Calculated properties

1. B2NAs (P-6m2): rev-vdW-DF2 cell volume per atom 13.4 Å³/atom